We ran SOGGA on tetragonal TaCo2Ni intermetallic (#119) (+4.5% shear strain between [100] and [001]) and found that its magnetization M is 0.40 μB/atom.
When MnRhNiAl (Pmmm) is calculated with DFT-LDA, the magnetization M is 1.08 μB/atom.
When tetragonal TiZnAu intermetallic (#107) is calculated with DFT (r2SCAN), the magnetization M is 0.33 μB/atom.
We ran DFT (PBEsol) on orthorhombic FePtCu intermetallic (#44) (spins 120° spiral) and found that its magnetization M is 0.00 μB/atom.
When orthorhombic Co3GeSi (#63) (spins alternating (100) planes) is calculated with DFT-LDA, the magnetization M is 0.00 μB/atom.
When cubic CrNi intermetallic (#221) is calculated with DFT-LDA, the magnetization M is 0.00 μB/atom.
We ran DFT (PBEsol) on monoclinic titanium vanadium niobium oxide (TiV2NbO8) (#10) (at 5 GPa) and found that its magnetization M is 0.24 μB/atom.
We ran DFT (r2SCAN) on cubic Fe7Al intermetallic (#225) (on the lattice of Ni7Al) and found that its magnetization M is 2.21 μB/atom.
We ran sX-LDA on rhombohedral gadolinium aluminum hydride (GdAlH6) (#166) (on the lattice of PrAlH6) and found that its magnetization M is 0.87 μB/atom.
When Sr2VGeO6 (Fm-3m) (+2.25% shear strain between [001] and [110]) is calculated with BLYP, the magnetization M is 0.10 μB/atom.
We ran r²SCAN+rVV10 on trigonal H2Mn2O3 (#164) (remark: not the ground state) and found that its magnetization M is 1.43 μB/atom.
We ran DFT (r2SCAN) on monoclinic Gd4SnPTe2 (#10) (P2/m order with 46% unlike pairs) and found that its magnetization M is 3.56 μB/atom.